DFT results

| crystal | symmetry | case | functional | remark | result | observed |
|---|---|---|---|---|---|---|
| Pb3Sn2Se2Te3 | R3m | - | vdW-DF-cx | doubtful: it includes the strain energy of another functional's geometry | formation energy per atom -0.42 eV per atom | - |
| CV2 | - | (110) film, about 7 Å thick, with Cr for the outermost V | PBEsol | - | net magnetic moment μ 0.20 μB per atom | - |
| ZnSe | P42/mnm | (100) surface, 10.3 Å film | HSE06 | - | theoretical energy gap 2.91 eV | bulk ZnSe (F-43m): band gap 2.7 eV (bulk) |
| tetragonal Ga1 In2 Zr1 | I4/mmm, tetragonal | - | WC | doubtful: it includes the strain energy of another functional's geometry | formation energy per atom -0.39 eV per atom | - |
| rhombohedral Se1 Te2 | R3m, rhombohedral | two-dimensional (2D) nanosheet, 1 ML | rVV10 | doubtful | ionization potential (IP) 5.88 eV | - |
| cubic Ir1 Mn2 Si1 | F-43m, cubic | - | PBEsol+DMFT | - | largest local d moment surviving at long times in the paramagnet 2.950 μB; maximum short-time (τ = 0) d-shell moment 3.227 μB | - |
| Mo1 Pd1 Pt1 | - | film with its surfaces parallel to the (110) planes, slab thickness of about 11 Å, indexed in the ordered cell, Pd atoms nearest the surface replaced with Au | PBEsol | - | mean NN distance 2.655 Å; vertical distance between the top and bottom atoms 9.482 Å; nearest-neighbour distance from a substitution site to the rest of the slab 2.742 Å | - |
| monoclinic Ag1 Cs1 K1 Sb1 | P21/m, monoclinic | neutral antisite Ag on the K sublattice (Ag_K), 32-site supercell, all Δμ = 0 relative to the elemental phases | r2SCAN | - | defect formation energy 1.57 eV | - |
| Cu4 Ge2 Mn3 | - | film with its surfaces parallel to the (10-10) planes, slab thickness of about 12 Å, indexed in the ordered cell, Cu atoms nearest the surface replaced with Ni | PBEsol | - | net magnetic moment μ 1.08 μB per atom | - |
| orthorhombic Br10 Rb1 S2 Ta2 Tl3 | Pmm2, orthorhombic | - | PET-MAD-S 1.6 (machine-learned potential) | - | V/N 31.3 Å3/atom | - |
| Al1 Pd4 Sc5 | - | film with its surfaces parallel to the (101) planes, ~10 Å slab cut parallel to the {510} planes of the cubic parent structure | r2SCAN | - | workfunction 3.75 eV | - |
| rhombohedral Al1 As5 Ga6 Sb2 | R3m, rhombohedral | Cd atom occupying an Al lattice site (Cd_Al), 1 out of 4 | r2SCAN | doubtful: the moment doesn't fit the electron count, so bands are partly filled on this k-mesh | total spin moment m_s of the cell 0.556 μB; largest local spin magnetic moment μ_spin 0.078 μB | - |